Simulation summary

HSE06 on r2SCAN geometries gives an O atom (bonded to 1 In and 2 Zn; 3.49 Å from the defect) at interstitial H (charge +1; as a hydroxyl; nearest metals In at 2.4 Å, In at 2.6 Å, Zn at 2.8 Å, Zn at 2.8 Å and Ga at 2.8 Å) in melt-quenched amorphous InGaZnO₄ (quench rate 270 K/ps) (remark: such values missed their lab check; a learned potential made the glass) a quadrupole coupling C_Q of ¹⁷O of 2.58 MHz.